- Cu/Si/Cu sandwich with fcc (111) leads and an Si coverage of 3 atoms/nm², listed from the bottom up, close-packed rows parallel, the two leads twinned: r²SCAN (remark: an idealized interface) net charge per unit area of the Si from Bader analysis 0.2 e/nm²
- CsCl-structured RuAl(110) on both sides of 7.9 Si atoms per square nanometre, listed from the bottom up, close-packed rows parallel: r²SCAN (remark: an idealized interface) net charge per unit area of the Si from Bader analysis 4.4 e/nm²
- bcc Mo(110)/Si (3.6 atoms/nm²)/bcc Mo(110) interface, listed from the bottom up, close-packed rows parallel: r²SCAN (remark: an idealized interface) net charge per unit area of the Si from Bader analysis -2.0 e/nm²